DFT results

formula; space group; functional; result
cubic HfZr3N4; Pm-3m; GGA-PBEsol; bulk modulus K 274 GPa
tetragonal V3W2Bi2; I4/mmm; r²SCAN; ΔHf 0.03 eV/atom